Calculated properties

non-crystalline In-Zn oxide of metal composition In:Zn = 2:1, O atom (neighbours Zn at 1.98 Å (which has 4 O), In at 2.10 Å (6 O), Zn at 2.11 Å (5 O), In at 2.15 Å (7 O)), defect-free, quenched sample 4, 1 eV broadening, energy scale calibrated to ZnO's measured peak; r2SCAN with a full core hole (remark: not checked against measurements; a learned potential made the glass); O K-edge XAS peak cross-section (1st of 3 peaks) 1.13 Mb; σ_abs at O K-edge peak 2 of 3 0.79 Mb; O K-edge XANES peak cross-section (peak 3 of 3) 0.50 Mb
uncoated rutile-phase GeO₂(110), ordered monolayer of the alcohol C12H26O (R-OH → RO* + H*, R = dodecyl, H* on a surface anion); rev-vdW-DF2 (remark: not checked against measurements; sensitive to the slab's thickness; a small difference, which magnifies errors; at one density or more, protons moved, so the layer isn't quite the equation's product); ΔE_rxn per additional molecule for a coverage change from 2.80 to 3.74 nm⁻² (exothermic if negative) -2.3 eV; ΔE_rxn per additional molecule for a coverage change from 3.74 to 4.20 nm⁻² (exothermic if negative) -0.9 eV
gaseous InHCl, name: chlorohydridoindium; binary-encounter-Bethe (BEB) theory on G0W0 levels//ωB97X-D3(BJ) (remark: this method missed its lab check); peak total electron-impact ionisation cross-section 8.59 Å²
α-cristobalite-type SiO₂(101) with a surface fluorine concentration of 4.9 × 10¹⁸ atoms m⁻², C atom (bonded to 3 H and C; C-C 1.52 Å) of intact adsorbed Hf(NEtMe)4, coverage 0.61 per nm²; r2SCAN ΔSCF on r2SCAN+rVV10 geometries (remark: not checked against measurements); C 1s binding energy shift relative to C bonded to 3 H and one C in gas-phase Hf(NEtMe)4 0.96 eV; initial-state part of the C 1s binding-energy shift relative to C bonded to 3 H and C in gas-phase Hf(NEtMe)4 1.72 eV; C 1s core-level shift, final-state (screening) term, referenced to C bound to 3 H and C in gaseous TEMAH -0.76 eV
Pca2₁ ZrO₂:N (3.12% anion-site substitution, 1.56% of O sites vacant for charge compensation), (111) film at 0% biaxial strain, Zr32O61N2 cell, uniform polarization reversal with the polar and spacer layers swapping roles; DFT (PBEsol) (remark: the same calculation in r2SCAN+rVV10 missed its lab check; real films switch at far lower fields); intrinsic switching field from the maximum slope of the energy path, forward 8.8 MV/cm; intrinsic coercive field for backward switching, from the steepest slope of the energy path 5.3 MV/cm
SF₄ adsorbed on the clean m-HfO₂(-111) surface, coverage 0.76 per nm², intact; RPBE-D3//r2SCAN+rVV10 (remark: not checked against measurements; at best metastable, as a reacted form is lower in r2SCAN+rVV10); energy of adsorption, negative when adsorption is favorable -0.53 eV
zinc-blende InP (space group F-43m), Cd on In's site next to Si on In's site, charge 0, Cs symmetry, local vibrational mode: the 5th highest of 8 found about its light atoms, mostly of atoms other than the defect's Si, in a phonon gap; DFT (r2SCAN) (remark: its lab check passed, but had no case like this; further local modes may be missing); harmonic vibrational frequency 270 1/cm
amorphous In-Ga-Zn oxide (In:Ga:Zn = 3:2:1), O atom (bonded to 2 In and 1 Ga; 2.87 Å from the defect) at interstitial H (charge -1; as H on metal; nearest metals In at 1.9 Å, In at 1.9 Å, Zn at 2.3 Å, In at 2.7 Å and Ga at 3.3 Å); LAK on r2SCAN geometries (remark: such values missed their lab check; a learned potential made the glass; usually not the lowest form at this charge); nuclear quadrupole coupling constant C_Q of ¹⁷O 4.52 MHz